{"formula": "aminated monoclinic HfO2(001), with 3.8 bridging NH2 and 3.8 bridging OH per nm², after adding 3.8 HF per nm²", "case": "one impact of a neutral 25 eV Ar atom, incident along the normal, on a line that passes 0.12 Å from F 0.3 Å above the top and 1.94 Å from Hf 0.8 Å below the top, slab at 0 K", "xc": "r2SCAN molecular dynamics", "remark": "not checked against measurements; one trajectory, not a mean", "θ_f (scattered Ar, from normal) [deg]": 16, "change in flight direction of the Ar projectile on reflection [deg]": 164}